Calculated properties

the Al$_{4}$AsSb$_{3}$ (11$\bar{2}$0) surface [P3m1] (thickness t = 4.3 Å) was studied in hybrid DFT (HSE06), where its mean nearest-neighbour distance equals 2.534 Å, its slab thickness between the outermost nuclei equals 2.793 Å and its shortest interatomic distance d$_{min}$ equals 2.397 Å.

The (010) surface of Ag2NiGaF8 [Cmmm] (7.4 Å film) was studied in DFT (r2SCAN), where its mean nearest-neighbour distance equals 1.961 Å, its slab thickness between the outermost nuclei equals 6.304 Å and its shortest interatomic distance d$_{min}$ equals 1.876 Å.

Within DFT (r2SCAN), the (110) surface of IrNiCu2 [P4mm] (7.4 Å film) is found to have a mean nearest-neighbour distance of 2.455 Å, a slab thickness between the outermost nuclei of 5.476 Å and a shortest interatomic distance d$_{min}$ of 2.409 Å.

Within DFT (r2SCAN), the intermetallic Ti$_{5}$Nb$_{2}$ (001) surface [C2/c] (thickness t = 10.7 Å) is found to have a mean nearest-neighbour distance of 2.662 Å and a shortest interatomic distance d$_{min}$ of 2.562 Å.

The (11$\bar{2}$0) surface of tantalum vanadium nitride (TaVN) [P3m1] (thickness t = 7.5 Å) was studied in DFT (r2SCAN), where its mean nearest-neighbour distance equals 1.991 Å, its slab thickness between the outermost nuclei equals 5.953 Å and its shortest interatomic distance d$_{min}$ equals 1.896 Å.

Within DFT (r2SCAN), the (10-11) surface of Ag2CuAl2 [R-3m] (9.9 Å film) is found to have a mean nearest-neighbour distance of 2.528 Å, a slab thickness between the outermost nuclei of 8.912 Å and a shortest interatomic distance d$_{min}$ of 2.432 Å.

A two-dimensional (2D) nanosheet of In$_{2}$Sb$_{2}$S$_{3}$Te$_{3}$ [Pm] (1 layer thick) was studied in r²SCAN+D3(BJ), where its mean nearest-neighbour distance equals 2.718 Å, its thickness d from the bottommost to the topmost atom equals 7.137 Å, its a-axis length equals 4.023 Å and its cell length b equals 6.991 Å.

The (11-20) surface of V3Ru3Ga2 [R3m] (10.5 Å film) was studied in DFT (r2SCAN), where its mean nearest-neighbour distance equals 2.483 Å, its slab thickness between the outermost nuclei equals 9.243 Å and its shortest interatomic distance d$_{min}$ equals 2.372 Å.

Within DFT (PBEsol), a (101) surface slab of intermetallic Cu$_{2}$Al$_{5}$ (~8 Å thick, outermost Cu replaced by Pt) is found to have a mean nearest-neighbour distance of 2.596 Å, a thickness d from the bottommost to the topmost atom of 7.701 Å and a nearest-neighbour separation between a substitutional atom and the host film of 2.498 Å.

Within DFT (r2SCAN), the (101) surface of tungsten ruthenium silicide (WRu$_{3}$Si$_{2}$) [P4/mmm] (thickness t = 11.0 Å) is found to have a mean nearest-neighbour distance of 2.466 Å, a slab thickness between the outermost nuclei of 9.898 Å and a shortest interatomic distance d$_{min}$ of 2.386 Å.

Within DFT (PBEsol), the (11$\bar{2}$0) surface of sodium mercury phosphide (Na$_{4}$HgP$_{2}$) [R$\bar{3}$m] (thickness t = 5.0 Å) is found to have a mean nearest-neighbour distance of 2.613 Å, a slab thickness between the outermost nuclei of 2.606 Å and a shortest interatomic distance d$_{min}$ of 2.382 Å.

Within hybrid DFT (HSE06), the Cs$_{2}$Ga$_{2}$As$_{2}$O (110) surface [C2/m] (thickness t = 7.6 Å) is found to have a mean nearest-neighbour distance of 2.383 Å, a slab thickness between the outermost nuclei of 7.564 Å and a shortest interatomic distance d$_{min}$ of 1.815 Å.

The (001) surface of barium hafnium selenide (BaHfSe$_{3}$) [Cmcm] (thickness t = 13.0 Å) was studied in hybrid DFT (HSE06), where its mean nearest-neighbour distance equals 2.711 Å, its slab thickness between the outermost nuclei equals 11.33 Å and its shortest interatomic distance d$_{min}$ equals 2.526 Å.

Within hybrid DFT (HSE06), the (11-20) surface of Cd4S3Te [R3m] (6.3 Å film) is found to have a mean nearest-neighbour distance of 2.527 Å, a slab thickness between the outermost nuclei of 5.147 Å and a shortest interatomic distance d$_{min}$ of 2.461 Å.

Within HSE06+D3, a sheet of ScSb5Se6Te3 [Cm] (2 layers) is found to have a mean nearest-neighbour distance of 2.807 Å, a thickness d from the bottommost to the topmost atom of 16.97 Å and an average interlayer distance d of 9.996 Å.

Within DFT (r2SCAN), the intermetallic V$_{5}$Cr$_{3}$ (110) surface [P4/mmm] (thickness t = 10.2 Å) is found to have a mean nearest-neighbour distance of 2.435 Å, a slab thickness between the outermost nuclei of 8.106 Å and a shortest interatomic distance d$_{min}$ of 2.396 Å.

The (110) surface of Hf4TiN5 [I4/m] (19.9 Å film) was studied in DFT (r2SCAN), where its mean nearest-neighbour distance equals 2.181 Å, its slab thickness between the outermost nuclei equals 18.96 Å and its shortest interatomic distance d$_{min}$ equals 2.079 Å.

The (11-20) surface of MgCd2S2Te [P3m1] (4.2 Å film) was studied in hybrid DFT (HSE06), where its mean nearest-neighbour distance equals 2.479 Å, its slab thickness between the outermost nuclei equals 3.158 Å and its shortest interatomic distance d$_{min}$ equals 2.363 Å.

The (100) surface of ScFeGe [I4/mmm] (7.8 Å film) was studied in DFT (PBEsol), where its mean nearest-neighbour distance equals 2.454 Å, its slab thickness between the outermost nuclei equals 5.857 Å and its shortest interatomic distance d$_{min}$ equals 2.365 Å.

the intermetallic SrMgAg (100) surface [Pnma] (thickness t = 7.7 Å) was studied in DFT (r2SCAN), where its mean nearest-neighbour distance equals 2.917 Å, its slab thickness between the outermost nuclei equals 6.632 Å and its shortest interatomic distance d$_{min}$ equals 2.696 Å.

Within DFT (PBEsol), a (110) surface slab of intermetallic MgScAu$_{2}$ (~9 Å thick, outermost Au replaced by Cu) is found to have a mean nearest-neighbour distance of 2.687 Å, a thickness d from the bottommost to the topmost atom of 6.981 Å and a nearest-neighbour separation between a substitutional atom and the host film of 2.600 Å.

Within hybrid DFT (HSE06), the (11-20) surface of CdZn4Se4Te [R3m] (8.2 Å film) is found to have a mean nearest-neighbour distance of 2.464 Å, a slab thickness between the outermost nuclei of 7.635 Å and a shortest interatomic distance d$_{min}$ of 2.402 Å.

The (010) surface of molybdenum rhodium phosphide (MoRhP) [Pnma] (thickness t = 7.8 Å) was studied in DFT (r2SCAN), where its mean nearest-neighbour distance equals 2.353 Å, its slab thickness between the outermost nuclei equals 5.845 Å and its shortest interatomic distance d$_{min}$ equals 2.338 Å.

The (11-20) surface of SrCu [R-3m] (6.4 Å film) was studied in DFT (r2SCAN), where its mean nearest-neighbour distance equals 2.746 Å, its slab thickness between the outermost nuclei equals 4.209 Å and its shortest interatomic distance d$_{min}$ equals 2.384 Å.